bismuth iridate pyrochlore by LDA -> density of states within about 0.4 eV of the Fermi level 0.326 states/eV per atom
NbRu<sub>5</sub>Ge<sub>4</sub> (space group P4/mmm, No. 123) by HSEsol -> bulk modulus 272 GPa
Nb<sub>2</sub>WReSe<sub>8</sub> (space group Pmm2, No. 25) by rVV10 -> formation energy -0.53 eV/atom
In4GaScN6 (space group P3) by LDA (remark: doubtful: it includes the strain energy of another functional's geometry) -> formation energy -0.53 eV/atom